First-principles data

Q: What does r2SCAN give for C_i in monoclinic Zr6P2O (No. 12)?
A: The binding energy of one added C atom is 2.25 eV, the volume that one added C atom takes up is 4.0 Å³ and the change of the cell's net moment with one C atom added is 0.00 μB.

Task: estimate the r2SCAN result for C_i in orthorhombic TaW3 (No. 71).
Answer: binding energy of one added C atom -0.80 eV, volume that one added C atom takes up 9.1 Å³ and change of the cell's net moment with one C atom added 0.00 μB

Task: estimate the r2SCAN+rVV10 result for C_i in orthorhombic CdZn4Te4Se (No. 44) (remark: with the framework broken).
Answer: binding energy of one added C atom -5.06 eV

Q: What does r2SCAN give for C_i in hexagonal CaNbB4 (No. 191) (remark: with the framework broken)?
A: The binding energy of one added C atom is -3.25 eV.

Task: estimate the r2SCAN result for interstitial C in NbRhP (Pnma).
Answer: binding energy of one added C atom -2.59 eV, volume that one added C atom takes up 9.4 Å³ and change of the cell's net moment with one C atom added 0.00 μB

Task: estimate the r2SCAN+rVV10 result for interstitial C in MgCd3Te4 (Amm2).
Answer: binding energy of one added C atom -5.07 eV, volume that one added C atom takes up 13.8 Å³ and change of the cell's net moment with one C atom added 2 μB

Q: What does r2SCAN give for interstitial C in CaGd4O7 (P-1) (remark: with one O atom pushed out of its site)?
A: The binding energy of one added C atom is -4.27 eV and the volume that one added C atom takes up is 6.9 Å³.

Task: estimate the r2SCAN result for C_i in pyrite-type NiP2 (remark: with the framework broken).
Answer: binding energy of one added C atom -3.00 eV

Task: estimate the r2SCAN result for C_i in CoSb2-type IrN2 (remark: with the framework broken).
Answer: binding energy of one added C atom -4.27 eV

Q: What does r2SCAN give for interstitial C in Fe6CoSi (P4/mmm)?
A: The binding energy of one added C atom is -1.51 eV, the volume that one added C atom takes up is 8.4 Å³ and the change of the cell's net moment with one C atom added is -0.77 μB.

Task: estimate the PBEsol result for interstitial C in Ni4B3 (Pnma).
Answer: binding energy of one added C atom -2.77 eV, volume that one added C atom takes up 8.4 Å³ and change of the cell's net moment with one C atom added 0.00 μB

Q: What does r2SCAN give for C_i in monoclinic Ti3Ni7 (No. 12)?
A: The binding energy of one added C atom is -0.72 eV, the volume that one added C atom takes up is 8.4 Å³ and the change of the cell's net moment with one C atom added is 0.00 μB.

Task: estimate the PBEsol result for C_i in orthorhombic Sc5Ni4Si6 (No. 71).
Answer: binding energy of one added C atom -1.34 eV, volume that one added C atom takes up 4.1 Å³ and change of the cell's net moment with one C atom added 0.00 μB

Task: estimate the r2SCAN result for C_i in orthorhombic Ni9GaB8 (No. 63).
Answer: binding energy of one added C atom -3.18 eV, volume that one added C atom takes up 8.9 Å³ and change of the cell's net moment with one C atom added 0.00 μB

Q: What does r2SCAN give for C_i in orthorhombic Ta3AlC (No. 63)?
A: The binding energy of one added C atom is -0.33 eV, the volume that one added C atom takes up is 8.2 Å³ and the change of the cell's net moment with one C atom added is 0.00 μB.

Q: What does r2SCAN+rVV10 give for interstitial C in Sc6Sb5Te (C2/m)?
A: The binding energy of one added C atom is -2.69 eV, the volume that one added C atom takes up is 18.3 Å³ and the change of the cell's net moment with one C atom added is 0.00 μB.